Compound & Space group & Case & Method & Remark & Smallest-magnitude principal value of the ²⁹Si hyperfine tensor [MHz] & Median-magnitude eigenvalue of A(²⁹Si) [MHz] & Largest-magnitude principal value of the ²⁹Si hyperfine tensor [MHz] \\
\hline
diamond cubic Si & Fd-3m & Pt on Si's site, charge +1, spin 1/2, about C3v symmetry, nucleus: Si with 4 Si at 2.35 to 2.37 Å, 7.79 Å from the atom with the most spin, mean of 3 alike & HSE & the isotropic part lacks core polarization & -7.04 & -7.37 & -13.4 \\